First-principles data

Crystal & Method & Migration energy barrier [eV] \\
\hline
diffusion of nitrogen via Si⁰–Si²⁺–O in Si(111)/SiO2 interface model B (entry 20, d(Si–Si) = 2.34 Å, ∠Si–O–Si = 134°) & HSE06 (VASP, on a learned potential's structure) & 4.24 \\
Ge migration along the O-Si⁴⁺-O path at the Si(110)/SiO2 interface (model D, around site 9, Si-O-Si angles 127° and 125°) & HSE06 (VASP, on relaxed structures, arrangements: 3, test path: True) & 1.11 \\
O–Si⁴⁺–O hop of B around site 126 (∠Si–O–Si = 162° and 131°) in a-SiO2 with one VO & HSE06 (VASP, on a learned potential's structure, mesh: 2) & 2.14 \\
silicon diffusion from Si²⁺ via O to Si⁴⁺ in model A of the Si(110)/SiO2 interface (across-type hop 2, ∠Si–O–Si = 128°) & r2SCAN (VASP, on a learned potential's structure, mesh: 2) & 1.59 \\
a-SiO2 model C O diffusion step at site 60 (path O-Si⁴⁺-O, Si-O-Si 131°/129°) & HSE06 (CP2K, on a learned potential's structure, auxiliary basis: admm-tz2p) & 2.84 \\
silicon diffusion step around site 28 (Si–O–Si = 148° and 148°) of (001)Si/SiO2 interface model A, following NH–Si(IV)–O with NH on one O site & HSE06 (VASP, on relaxed structures, force limit: 0.02) & 0.77 \\
Sb hopping along Si²⁺-O-Si⁴⁺ at a Si(111)/SiO2 interface, model A (across 5: Si-O-Si 130°) at +0.4% strain & r2SCAN (CP2K, relaxed, arrangements: 3) & 0.52 \\
P hopping along Si²⁺-NH(for O)-Si³⁺ at a rough Si(001)/SiO2 interface (across 7: Si-O-Si 133°) & r2SCAN (CP2K, on a learned potential's structure) & 0 \\
Ge hopping along Al(for Si⁰)-Si³⁺-O at a Si(110)/SiO2 interface, model E (entry 54: Si-Si 2.30 Å, Si-O-Si 146°) & r2SCAN (VASP, on a learned potential's structure, mesh: 2, spin orbit: False) & 4.06 \\
C migrating along the Si⁰–Si³⁺–O path at the Si(110)/SiO2 interface (model A, entry 62, Si–Si distance 2.34 Å, Si–O–Si angle 150°) under -2.6% strain & HSE06 (VASP, on a learned potential's structure) & 3.81 \\
single Li atom moving along the O–Si⁴⁺–O linkage around site no. 30 (θ(Si–O–Si) = 153°, 157°) at the model B Si(001)–SiO2 interface with +1.0% applied strain and a total charge of +1 & HSE06 (CP2K, on a learned potential's structure) & 0.3 \\
S migration along Si³⁺–O–Si⁴⁺ in model C of the Si(110)/SiO2 interface (across site 12, Si–O–Si bond angle 136°) & PET-MAD (a learned potential) & 0.8 \\
Ge hopping along CH2(for O)-Si⁴⁺-CH2(for O) at a Si(110)/SiO2 interface, model D (around 6: Si-O-Si 127° and 123°) & HSE06 (VASP, on relaxed structures, force limit: 0.02, mesh: 1, spin orbit: False) & 0.36 \\
As jump along Se–Si¹⁺–O in Si(110)/SiO2 interface model A strained by -1.2% (Se in place of Si⁰, entry 27, Si–Si distance 2.33 Å, Si–O–Si bond angle 143°) & r2SCAN (CP2K, relaxed, arrangements: 3, test path: True) & 1.98 \\
F hopping along Si⁰-Si²⁺-O at a Si(001)/SiO2 interface, model A (entry 22: Si-Si 2.38 Å, Si-O-Si 139°) with charge -1 & HSE06 (CP2K, on relaxed structures, auxiliary basis: admm-tz2p, mesh: 1, test path: True) & 0 \\
P transfer between bridging O atoms on the same Si⁴⁺ (Si–O–Si angles 137° and 138°) around site 79 in a-SiO2 model A & r2SCAN (VASP, on a learned potential's structure) & 1.95 \\
S diffusion via Sn(Si¹⁺ site)→Se(O site)→Ge(Si⁴⁺ site) in Si(111)/SiO2 interface model C (across 20, ∠Si–O–Si = 135°) & HSE06 (CP2K, on relaxed structures) & 1.05 \\